DFT results

We ran RPBE//r²SCAN+rVV10 on the reaction Hf(Me2amd)2* + F* + H(Me2amd)(g) → Hf(Me2amd)3* + HF(g) (Me2amd = N,N'-dimethylacetamidinate) at a top Hf atom (originally bonded to already come out onto the surface, 6.3 Å from its site, and has 6 F) on fluorinated (-111) facet of m-HfO2 carrying 18.3 F per square nanometre (in a rebuilt form of the surface, 1.31 nm² cell) (remark: not checked against measurements; includes a rearrangement of the surface; the surface has many rebuilt forms, and lower ones may exist; the surface is metastable, as it has a lower form) and found that its reaction energy for uptake of the ligand is 2.11 eV.
When the reaction AlCl2* + F* + SiCl4(g) → AlCl3* + SiFCl3(g) at a top Al atom (originally bonded to 5 F) on amorphous AlF3 (1.39 nm² cell) is calculated with rev-vdW-DF2//r²SCAN+rVV10 (remark: not checked against measurements; a state may be metastable; one site of one small amorphous model), the reaction energy for uptake of the ligand is 0.38 eV.
When the reaction Hf* + F* + SiH4(g) → HfH* + SiH3F(g) at the added Hf atom (originally bonded to 6 F) on HfF4(100) with one added HfF4 unit (1.52 nm² cell) is calculated with rev-vdW-DF2//r²SCAN+rVV10 (remark: not checked against measurements), the reaction energy for uptake of the ligand is 0.96 eV.
We ran ωB97M-V//r²SCAN+rVV10 on the reaction Al(NH3)* + NH3(g) → Al(NH3)2* at a top Al atom (originally bonded to 4 F and 2 O) on amorphous AlOF (in a rebuilt form of the surface, 1.39 nm² cell) (remark: not checked against measurements; a state may be metastable; one site of one small amorphous model) and found that its reaction energy for uptake of the ligand is -0.23 eV.
When the reaction In(SCH3)* + CH3SH(g) → In(SCH3)2* + H* (on O) at a top In atom (originally bonded to 5 O) on adsorbate-free In2O3(111) (bixbyite) (1.78 nm² cell) is calculated with HSE06-D3(BJ)//r²SCAN+rVV10 (remark: not checked against measurements; a state may be metastable), the reaction energy for uptake of the ligand is -1.70 eV.
When the reaction Co* + NMe3(g) → Co(NMe3)* at a top Co atom (originally bonded to 5 Cl) on CoCl2 (10-14) (1.49 nm² cell) is calculated with r²SCAN+rVV10 (remark: not checked against measurements), the reaction energy for uptake of the ligand is -1.17 eV.
When the reaction Zn* + F* + Hhfac(g) → Zn(hfac)* + HF(g) at the added Zn atom (originally bonded to 5 F) on ZnF2(110) with a single extra ZnF2 formula unit (1.65 nm² cell) is calculated with RPBE//r²SCAN+rVV10 (remark: not checked against measurements), the reaction energy for uptake of the ligand is 0.00 eV.
We ran rev-vdW-DF2//r²SCAN+rVV10 on the reaction Al* + PMe3(g) → Al(PMe3)* at a top Al atom (originally bonded to 2 O and 2 F) on F-covered amorphous Al2O3 (7.2 F atoms/nm²) (1.11 nm² cell) (remark: not checked against measurements; one patch of a glass that a learned potential made; the surface is metastable, as it has a lower form) and found that its reaction energy for uptake of the ligand is -1.51 eV.
When the reaction Ga(hfac)* + F* + Hhfac(g) → Ga(hfac)2* + HF(g) at a top Ga atom (originally bonded to 5 F) on amorphous GaF3 (1.39 nm² cell) is calculated with HSE06-D3(BJ)//r²SCAN+rVV10 (remark: not checked against measurements; crowded by its periodic images; one site of one small amorphous model), the reaction energy for uptake of the ligand is 0.20 eV.
When the reaction In(OCH3)* + F* + Si(CH3)3(OCH3)(g) → In(OCH3)2* + SiF(CH3)3(g) at a top In atom (originally bonded to 6 F) on InF3(01-12) (1.17 nm² cell) is calculated with ωB97M-V//r²SCAN+rVV10 (remark: not checked against measurements), the reaction energy for uptake of the ligand is -0.33 eV.
We ran r²SCAN+rVV10 on the reaction Ga(acac)2* + F* + Sn(acac)2(g) → Ga(acac)3* + SnF(acac)(g) at a top Ga atom (originally bonded to 3 F and 2 O) on fluorinated β-Ga2O3(010), with 11.6 F per nm² (1.37 nm² cell) (remark: not checked against measurements; a state may be metastable; crowded by its periodic images; the surface is metastable, as it has a lower form) and found that its reaction energy for uptake of the ligand is 0.39 eV.
When the reaction Zr* + F* + CH3OH(g) → Zr(OCH3)* + HF(g) at a top Zr atom (originally bonded to 6 F) on β-ZrF4 (100) surface (1.54 nm² cell) is calculated with RPBE//r²SCAN+rVV10 (remark: not checked against measurements), the reaction energy for uptake of the ligand is 0.14 eV.